Crystal  Symmetry  Case  Method  Remark  Electron affinity [eV]
(100) zinc diarsenide surface  #96  8.0 Å film  PBEsol  -  4.45
CoPS  P21/c  (010) surface, 5.3 Å film  HSE06  -  4.41
(001) SrTcO$_{3}$ surface  #12  8.2 Å film  r2SCAN  -  3.81
MgBi2O4  C2/m  (010) surface, 5.0 Å film  PBEsol+D3(BJ)  -  3.54
(100) In$_{2}$AlAsSb$_{2}$ surface  #119  6.6 Å film  PBEsol+D3(BJ)  -  4.50
CdHg4ZnS6  Cm  (010) surface, 12.2 Å film  HSE06  -  4.68
(11$\bar{2}$0) InAlSe$_{2}$ surface  #160  7.4 Å film  HSE06  -  4.41
(010) Hg$_{5}$SeTe$_{4}$ surface  #8  9.1 Å film  HSE06  doubtful: the cells may differ in a second way, such as a distortion that only some of them made, so their differences needn't come from the stated change  4.11
LiVSe2  R3m  (11-20) surface, 16.8 Å film  PBEsol  -  4.26
(11$\bar{2}$0) SrCa$_{2}$Te$_{3}$ surface  #164  13.6 Å film  HSE06  -  2.45
K4ThO4  C2/m  (010) surface, 3.7 Å film  HSE06  -  1.11
EuCrO$_{3}$  -  (001)-cut slab, about 8 Å thick, with S for the outermost O  HSE06  -  6.38
PrCrO4  I41/amd  (100) surface, 3.6 Å film  r2SCAN  -  4.55
(100) BaSr$_{2}$CaSb$_{2}$O surface  #107  9.9 Å film  HSE06  -  1.94
(110) InGaSSe surface  #31  11.8 Å film  HSE06  doubtful: the cells may differ in a second way, such as a distortion that only some of them made, so their differences needn't come from the stated change  3.49
cadmium diiodide  #166  2D slab, 3 layers  LDA  -  4.03